We ran r²SCAN molecular dynamics on the recoil ejection of S from the surface of monolayer of MoS2 (kick along the outward normal to the S atom, which has 3 S-Mo bonds to the surface and is outermost, 1.40 nm² cell at 0 K, one trajectory after a recoil of 6.535 eV) and found that its maximum restoring force F_max on S is 4.36 eV/Å, its vertical rise Δz of S at maximum force is 0.70 Å, its trajectory angle to the surface normal upon detachment of the sulfur is 0 deg, its tangential kinetic energy of the sulfur atom as it breaks free of the surface is 0.00 eV, its kinetic energy of the substrate when S clears the surface is 0.18 eV and its largest displacement of any substrate atom when the sulfur atom breaks free of the surface is 0.17 Å.